An O atom (neighbours Ga at 1.78 Å (which has 4 O), Zn at 1.98 Å (4 O), In at 2.08 Å (6 O); 3.25 Å from the defect) at an O vacancy holding one H (charge -1; as H on metal; the missing O was bonded to 2 Ga and 2 Zn; nearest metals Zn at 1.3 Å, Zn at 1.6 Å, Ga at 2.3 Å, In at 2.8 Å and Ga at 3.2 Å) in a-InGaZnO₄ (cooling rate 3 K/ps) was studied in LAK ΔSCF on r2SCAN geometries (remark: not checked against measurements; a learned potential made the glass; it may ionize in a larger cell; metals trap two of the electrons, and in HSE06 such forms are almost never as stable as charge +1; without the cell's charged background, about 0.2 eV higher per unit of positive charge), where its O 1s XPS binding energy shift vs. the mean over O atoms in the defect-free film equals -0.53 eV.